First-principles data

Substitutional Mo on the Hf site (Mo_Hf) in Hf2S [P-3m1, trigonal] (on 1 of 18 sublattice sites) was studied in PBEsol, where its ΔE_sub equals 2.05 eV. A substitutional B impurity at the Cu site in β-CuCNS [P6₃mc, #186] (1 in 8) was studied in PET-OMat-S (machine-learned potential), where its ΔE_sub equals 2.23 eV. Tl substituting for Al (next to 10 Al and 2 Si) in Al8Si [I4/mmm] (1 in 64) was studied in r2SCAN, where its ΔE_sub equals 1.67 eV. Substitutional Zn on the Cu site (Zn_Cu) (site 2 of 2) in Rb2Cu2TiTe4 [C222, orthorhombic] (on 1 of 8 sublattice sites) was studied in MACE-MPA-0 (machine-learned potential), where its ΔE_sub equals -0.27 eV. Substitutional Zr on the Ta site (Zr_Ta) in Ta2MoMn [P4/mmm, tetragonal] (on 1 of 16 sublattice sites) was studied in r2SCAN, where its ΔE_sub equals 0.58 eV. Substitutional Cd on the Ag site (Cd_Ag) (site 2 of 2) in PtAgO2 [P2/m, monoclinic] (on 1 of 6 sublattice sites) was studied in r2SCAN, where its ΔE_sub equals -0.47 eV. Substitutional Ge on the Bi site (Ge_Bi) (site 1 of 2) in BiO2 [Pnna, orthorhombic] (on 1 of 16 sublattice sites) was studied in WC (remark: doubtful: it includes the strain energy of another functional's geometry), where its ΔE_sub equals 0.39 eV. Al substituting for Ga in Hf2Mn3Ga [P63/mmc] (1 in 6) was studied in r2SCAN, where its ΔE_sub equals 0.05 eV. Substitutional Sn on the Ru site (Sn_Ru) in B2 RuAl [Pm-3m, cubic] (on 1 of 16 sublattice sites) was studied in mBEEF, where its ΔE_sub equals 1.04 eV. Substitutional Br on the Te site (Br_Te) (site 1 of 2) in Hf4SnSe8Te2 [P3m1, trigonal] (on 1 of 6 sublattice sites) was studied in rVV10, where its ΔE_sub equals -1.08 eV. Substitutional Bi on the Sc site (Bi_Sc) in scheelite ScVO4 (on 1 of 8 sublattice sites) was studied in PBEsol, where its ΔE_sub equals 5.95 eV. Within PBEsol, substitutional Ag on the Rh site (Ag_Rh) in VRh2Ga [I4/mmm, tetragonal] (on 1 of 16 sublattice sites) is found to have a ΔE_sub of 1.81 eV. Substitutional As on the Sb site (As_Sb) (next to 4 Ga and 2 Sb) in In2Ga3Sb5 [F222, orthorhombic] (on 1 of 15 sublattice sites) was studied in PET-OMat-S (machine-learned potential), where its ΔE_sub equals 0.08 eV. Within PET-OMAD-S+D3(BJ) (machine-learned potential), Sb substituting for Te (site 1 of 5) in Cd5ZnSeTe5 [Cm] (1 in 15) is found to have a ΔE_sub of 1.25 eV. Within SevenNet-l3i5+D3(BJ) (machine-learned potential), substitutional O on the Cl site (O_Cl) (site 2 of 2) in Cu2SnCl6 [R3, rhombohedral] (on 1 of 24 sublattice sites) is found to have a ΔE_sub of 0.67 eV. Within AM05, substitutional P on the Si site (P_Si) (next to 3 Ge and 1 Si) in SiGe [Cm, monoclinic] (on 1 of 18 sublattice sites) (remark: doubtful: it includes the strain energy of another functional's geometry) is found to have a ΔE_sub of 0.40 eV. Within r2SCAN, Cu substituting for Ni in ZrNiSi [P4/nmm] (1 in 8) is found to have a ΔE_sub of 0.58 eV. Substitutional Fe on the Pt site (Fe_Pt) in Pt6Ga8Ge [R-3, rhombohedral] (on 1 of 12 sublattice sites) was studied in PBEsol, where its ΔE_sub equals 1.03 eV. Substitutional Ir on the Co site (Ir_Co) in CoPt3 [I4/mmm, tetragonal] (on 1 of 8 sublattice sites) was studied in PBEsol, where its ΔE_sub equals 0.44 eV. Within r2SCAN+D3(BJ), substitutional Si on the Ge site (Si_Ge) in chalcopyrite MgGeAs2 (on 1 of 8 sublattice sites) (remark: doubtful: it includes the strain energy of another functional's geometry) is found to have a ΔE_sub of -0.25 eV. Substitutional Sn on the As site (Sn_As) in In3AlN3As [P3m1, trigonal] (on 1 of 4 sublattice sites) was studied in PET-OMAD-S (machine-learned potential), where its ΔE_sub equals 1.69 eV. Within PBEsol, substitutional Al on the Sn site (Al_Sn) in Ag2MnSnS4 [I-42m, tetragonal] (on 1 of 4 sublattice sites) is found to have a ΔE_sub of -1.54 eV. Within LDA, substitutional Au on the Ag site (Au_Ag) in TaCo4Ag [F-43m, cubic] (on 1 of 4 sublattice sites) (remark: doubtful: it includes the strain energy of another functional's geometry) is found to have a ΔE_sub of -0.57 eV. Within vdW-DF-C09, substitutional Li on the Mg site (Li_Mg) in MgPd3O6 [Cmmm, orthorhombic] (on 1 of 4 sublattice sites) (remark: doubtful: it includes the strain energy of another functional's geometry) is found to have a ΔE_sub of 2.97 eV. Within SevenNet-l3i5 (machine-learned potential), substitutional Y on the Ti site (Y_Ti) in gamma TiAl (on 1 of 16 sublattice sites) is found to have a ΔE_sub of 0.58 eV. Substitutional Sc on the Au site (Sc_Au) in L12 Au3Cu (on 1 of 24 sublattice sites) was studied in HSE06, where its ΔE_sub equals -1.84 eV. Within PBEsol, substitutional N on the S site (N_S) in AgSbS [Pnma, orthorhombic] (on 1 of 8 sublattice sites) is found to have a ΔE_sub of 2.49 eV. Within MS0, substitutional Au on the Co site (Au_Co) (next to 6 Al and 6 Co) in TiCo2Al2 [R3m, rhombohedral] (on 1 of 14 sublattice sites) (remark: doubtful: it includes the strain energy of another functional's geometry) is found to have a ΔE_sub of -0.62 eV. Substitutional Sb on the Hf site (Sb_Hf) (15-fold site) in Hf5Si3 [P63/mcm, hexagonal] (on 1 of 20 sublattice sites) was studied in HSE06, where its ΔE_sub equals 3.18 eV. Substitutional Ag on the Cu site (Ag_Cu) (next to 10 Cu and 2 Rh) in RhCu8 [I4/mmm, tetragonal] (on 1 of 24 sublattice sites) was studied in PBEsol, where its ΔE_sub equals 0.52 eV. Hg substituting for Au in BaAu3Ga2 [P6/mmm] (1 in 18) was studied in TM (remark: doubtful: it includes the strain energy of another functional's geometry), where its ΔE_sub equals 0.40 eV. Substitutional Si on the Mn site (Si_Mn) in Heusler Co2MnGa [Fm-3m, cubic] (on 1 of 8 sublattice sites) was studied in r2SCAN, where its ΔE_sub equals -0.54 eV.